DFT results

Compound	Symmetry	Case	Theory	Remark	Result
monoclinic HfO2	P21/c	W on Hf's site, charge -1, spin 3/2, about C1 symmetry, nucleus: Hf with 7 O at 2.05 to 2.26 Å, 3.37 Å from the atom with the most spin	hybrid DFT (HSE06)	hardly checked against measurements for such a metal; the isotropic part lacks core polarization	isotropic component of the ¹⁷⁷Hf hyperfine tensor 5.12 MHz; b(¹⁷⁷Hf) in A∥ = a + 2b -0.14 MHz
half-monolayer (2×1) phase of O in triply coordinated sites on Mo(110)	-	C atom (bonded to 3 H and N; one of 8 alike) of intact adsorbed Zr(NMe2)4, adsorbed at a surface density of 0.89 × 10¹⁴ per cm²	r2SCAN+rVV10	partly dissociated, with a bond stretched by over 18%	d_min(C–H) 1.09 Å; longest C–H bond length 1.10 Å; r(C-N) 1.48 Å; vertical position with respect to the top non-H surface atom prior to adsorption 1.9 Å